DFT results

Calculations on SmCrS3 in Pnma with r2SCAN yield a mean electron effective mass of 0.52 m_e.